DFT results

[r2SCAN+rVV10] SrSbO2I (Cmcm): volume = 22 Å^3/atom